Within an optimally tuned hybrid (PBE-based, with a spin-orbit correction), Ti2SnO6 (titanium tin oxide) (space group P42/mnm, No. 136) is found to have a theoretical Eg,dir − Eg,fund (OT hybrid functional) of 0.00 eV. K2NaAlAs2 (potassium sodium aluminum arsenide) (space group Ibam, No. 72) was studied in an optimally tuned hybrid (PBE-based, with a spin-orbit correction), where its theoretical Eg,dir − Eg,fund (OT hybrid functional) equals 0.14 eV.